Sr2Pd2Ag (P4/mbm, tetragonal), (100)-oriented surface, 11.1 Å thick film by r2SCAN+SOC -> computed band gap 0.0 eV
Nb5Cr4Al (P4/mmm, tetragonal), (110)-oriented surface, 8.8 Å thick film by HSE06 -> computed band gap 0.0 eV
Ti2NiAu (P4mm), (110) surface, 4.5 Å film by HISS -> computed band gap 0.0 eV
Mg2HgZnS4 (I-42m, tetragonal) by HSE06 -> computed band gap 2.8 eV
Na2InGaSe4 (I-4, tetragonal), (100)-oriented surface, 6.7 Å thick film by optB88-vdW -> computed band gap 1.3 eV
MgLaRhGe2 (I-4m2, tetragonal), (100)-oriented surface, 8.3 Å thick film by r2SCAN+SOC -> computed band gap 0.0 eV
Ta2Ti3WRu6 (Immm) by HISS -> computed band gap 0.0 eV
TiCoNi2Al2 (Cmmm, orthorhombic), (010)-oriented surface, 12.4 Å thick film by HISS -> computed band gap 0.0 eV